We ran r2SCAN meta-GGA on YFe2GeC (No. 63) and found that its centre of gravity of the occupied Ge 4p states with respect to the Fermi energy is -3.76 eV, its C 2p PDOS per atom integrated over occupied states is 3.3 and its centre of gravity of the occupied C 2p states with respect to the Fermi energy is -3.56 eV. We ran r2SCAN meta-GGA on BaBe(PO4)F (Cc) and found that its hydrostatic pressure coefficient of the energy gap is 94.0 meV/GPa, its calculated dE_g/d ln V is -7.37 eV, its calculated logarithmic volume derivative of the minimum direct bandgap is -7.61 eV and its inverse volume compressibility is 78.4 GPa. We ran r2SCAN meta-GGA on ZrCuAuIn (No. 216) and found that its Im ε_inter at ħω = 3 eV is 16 and its Im ε_inter at ħω = 5 eV is 12. We ran r2SCAN meta-GGA on SrSiO3 (No. 167) and found that its first-neighbor distance r(Si–O) is 1.60 Å and its first-neighbor distance r(Sr–O) is 2.46 Å. When V12Ga3Ge (Pmmm) is calculated with r2SCAN meta-GGA, the DOS(EF) is 1.08 per eV per atom. We ran r2SCAN meta-GGA on Hf3Ga2Al4 (No. 12) and found that its Fermi-level DOS projected onto Hf 5d orbitals (per eV per Hf atom) is 0.44, its Fermi-level DOS projected onto Ga 4s orbitals (per eV per Ga atom) is 0.007, its Fermi-level DOS projected onto Ga 4p orbitals (per eV per Ga atom) is 0.14 and its Fermi-level DOS projected onto Al 3p orbitals (per eV per Al atom) is 0.095. We ran r2SCAN meta-GGA on Pd2CuGe (No. 63) and found that its atomic volume is 14 Å3/atom. We ran r²SCAN shifted to the HSE06 gap + SOC on BaTe (No. 194) and found that its calculated absorption edge offset above Eg is 0.37 eV, its optical absorption edge at 10 μm⁻¹ (direct transitions only) is 2.90 eV, its α_direct at λ = 589 nm is 0.00 per μm and its theoretical maximum power conversion efficiency of a 0.5 μm thick solar cell from direct absorption is 10.9 %.